Within PBE, ordered Ge$_{0.25}$Si$_{0.75}$ [Cm, no. 8] (uniaxial strain ∥ [100]: +1.5%) is found to have a m$_e$* of 0.28 m_0.
Al$_3$As$_5$Ga$_3$Sb [Cm, no. 8] (ε$_{biax}$ = +2% in the (001) plane) was studied in r2SCAN, where its m$_e$* equals 0.11 m_0.
Within GFN1-xTB (tight binding), ordered Zr$_{0.25}$Ti$_{0.75}$O$_2$ [C222, no. 21] ([100], [010] shear strain component = +3.6%) (remark: doubtful: the cells may differ in a second way, such as a distortion that only some of them made, so their differences needn't come from the stated change) is found to have a m$_e$* of 1.62 m_0.
Within PBE, yttrium hafnium zirconium oxide (Y$_4$HfZrO$_{10}$) [Amm2, no. 38] (ε$_{biax}$ = +1.5% in the (100) plane) is found to have a m$_e$* of 0.54 m_0.
Within LDA, AlAs$_4$B$_3$ [P$\bar{4}$3m, no. 215] (ε$_{biax}$ = -3% in the (001) plane) is found to have a m$_e$* of 0.31 m_0.
Within PBE+D3(BJ), ordered InSe$_{0.75}$S$_{0.25}$ [P3m1, no. 156] is found to have a m$_e$* of 0.08 m_0.
MgGeO3 [Cm] (-0.5% uniaxial strain along [100]) was studied in r2SCAN, where its m$_e$* equals 0.30 m_0.
lead tin oxide (PbSn$_3$O$_4$) [Cm, no. 8] was studied in LDA, where its m$_e$* equals 0.27 m_0.
Within PBEsol, Ca3SiSe [Imma] (-2% biaxial strain in the (001) plane) is found to have a m$_e$* of 0.55 m_0.
Within revPBE+D3(BJ), P-AuBr (uniaxial strain ∥ [100]: -1.5%) is found to have a m$_e$* of 0.61 m_0.
lutetium gallium aluminum oxide (LuGa$_2$AlO$_6$) [Cm, no. 8] was studied in PBE, where its m$_e$* equals 0.31 m_0.
WS2 [P63/mmc] (+2.4% biaxial strain in the (0001) plane) was studied in PBE, where its m$_e$* equals 0.42 m_0.
Within PBE, defect chalcopyrite HgGa2Se4 [I-4] (+1.5% uniaxial strain along [001]) is found to have a m$_e$* of 0.11 m_0.
matlockite (ClFPb) (ε$_{biax}$ = +1.5% in the (001) plane) was studied in LDA, where its m$_e$* equals 0.44 m_0.
Ba$_3$N$_2$O$_{12}$Si$_6$ [P$\bar{3}$, no. 147] (uniaxial strain ∥ [1$\bar{1}$00]: -1%) was studied in PBEsol, where its m$_e$* equals 0.47 m_0.
Within LDA, lithium lutetium chloride (Li$_2$LuCl$_5$) [I4/m, no. 87] (remark: doubtful) is found to have a m$_e$* of 1.09 m_0.
Within PBE+D3(BJ), cadmium tin oxide (CdSn$_3$O$_4$) [P4mm, no. 99] is found to have a m$_e$* of 0.93 m_0.
A sheet of HfZrSn4S12 (+2% uniaxial strain along a shortest lattice vector) was studied in PBE, where its m$_e$* equals 0.68 m_0.
Within r2SCAN+D4, LiOH [P4/nmm] (-1% biaxial strain in the (001) plane) is found to have a m$_e$* of 0.67 m_0.
Within PBEsol, MgP$_2$Si [Pna2$_1$, no. 33] is found to have a m$_e$* of 0.54 m_0.
Within LDA, B$_2$NbO$_8$Ta [I$\bar{4}$m2, no. 119] (+2% strain along [110], no Poisson relaxation) (remark: doubtful: the result may have an error that comes from the set-up or the analysis) is found to have a m$_e$* of 3.57 m_0.
Within rev-vdW-DF2, ScGe2SbTe5 [P3m1] (-1% uniaxial strain along [11-20]) (remark: doubtful) is found to have a m$_e$* of 0.18 m_0.
wurtzite AlP [P6$_3$mc, no. 186] was studied in PBEsol, where its m$_e$* equals 0.32 m_0.
SSeW [P$\bar{6}$m2, no. 187] (ε$_{biax}$ = -2.4% in the (0001) plane) was studied in LDA, where its m$_e$* equals 0.47 m_0.